[PBE0-D3(BJ)//ωB97X-D3(BJ)] the gas-phase oxidative addition Rh(Me-amd)(CO)2 + SiH2Cl2 → RhH(Me-amd)(SiHCl2)(CO)2, Me-amd: N,N'-dimethylacetamidinate (remark: the same calculation in ωB97M-V missed its lab check on activation energies): activation enthalpy at 298 K (from separated reactants, singlet path) = 26.7 kJ/mol